orthorhombic Hf3Fe in No. 63 by PBEsol → volume per atom 18.7 A^3/atom